First-principles data

[rVV10] 1T-HfS2 [P-3m1], Li substituting for Hf, 1 in 9: energy of substitution = 5.1 eV
[DFT (r2SCAN)] PtPdAgGa [No. 99], Al_Ga, 1 out of 8: energy of substitution = -0.9 eV
[DFT (r2SCAN)] Pt4Pd3Al [No. 12], Cd_Al, 1 out of 4: energy of substitution = 2.0 eV
[hybrid DFT (HSE06)] arsenic selenide [No. 12], Pd_As (6-fold site), 1 out of 12 (remark: doubtful: it includes the strain energy of another functional's geometry): energy of substitution = -0.2 eV
[optPBE-vdW] BaCa3Pd [I4mm], Au substituting for Pd, 1 in 5 (remark: doubtful: it includes the strain energy of another functional's geometry): energy of substitution = -0.2 eV
[DFT-LDA] In7As5Sb2 [No. 8], S_As (site 1 of 5), 1 out of 15 (remark: doubtful: it includes the strain energy of another functional's geometry): energy of substitution = -0.4 eV
[DFT (PBEsol)] ZnAl5S8 [No. 216], Cl_S (next to 3 Al and 1 Zn), 1 out of 32: energy of substitution = 0.7 eV
[SevenNet-l3i5 (machine-learned potential)] Pt3NiSe8 [No. 166], Co_Pt, 1 out of 12 (remark: doubtful: it includes the strain energy of another functional's geometry): energy of substitution = 0.5 eV